HfO2 (hafnia) in Pca21, diffusion of interstitial F, path: the lowest for long-range travel along one line, charge -1 by DFT (PBEsol) (remark: not checked against measurements) => minimum eigenvalue of ΔPij = Pij(saddle) − ⟨Pij(ground state)⟩, averaged over orientations, P being the elastic dipole tensor (positive for expansion) -8.7 eV, second-largest eigenvalue of the migration dipole tensor P_sad − ⟨Pgs⟩, ground state averaged over its orientations, positive sign for dilation -0.4 eV, largest principal value of the saddle-point elastic dipole tensor relative to the orientationally averaged ground-state dipole tensor (positive for lattice expansion) 10.4 eV